ordered Sr0.5Ca0.5IrSi (P4mm, No. 99), V(Si)⁰ center (site 1 of 2), 24-atom cell, from the pure elements by SevenNet-0 (machine-learned potential) -> formation energy 2.66 eV
ordered In0.5Ga0.5P0.875As0.125 (P1, No. 1), V(Ga)⁰ center (site 1 of 4), 32-atom cell, from the pure elements by DFT-r2SCAN (remark: doubtful: it includes the strain energy of another functional's geometry) -> formation energy 4.23 eV